Simulation summary

## RbSrCrO3 (space group Cmce)
PBE+U results
unit-cell edge length a: 5.741 angstrom
unit-cell parameter b: 11.47 angstrom
unit-cell edge length c: 12.75 angstrom